DFT (PBEsol) predicts that Sn_6 on Si(100)-(2×1) fully terminated by H at one H per dimer atom (lowest-energy structure found, unreacted with the surface) (remark: the same calculation in r2SCAN+rVV10 missed its lab check; the intact adatom is only metastable; rests on an intact structure that is metastable against reacting with the surface) has a binding energy of one atom to the rest of the adsorbed cluster, relative to an isolated adatom (positive if bound) of 2.28 eV.